Simulation summary

PET-OMat-S (machine-learned potential) predicts that FeCu4S4 (I-42m) has a mean atomic volume of 17 Å3/atom.
optB88-vdW gives Li3PSSe3 (Cm) a mean atomic volume of 23 Å3/atom.
TM gives ScAl2N3 (Immm) a mean atomic volume of 9 Å3/atom.
HSE06 predicts that Ta2CrCu (Fm-3m) has a mean atomic volume of 15 Å3/atom.
HSE06 predicts that Sr2InSi (C2) has a mean atomic volume of 32 Å3/atom.
rev-vdW-DF2 gives AgZnInS3 (Cm) a mean atomic volume of 23 Å3/atom.
PBEsol predicts that BiScO2S (P4mm) has a mean atomic volume of 17 Å3/atom.
r²SCAN+rVV10 predicts that Ti2Bi5O12 (C2/m) has a mean atomic volume of 14 Å3/atom.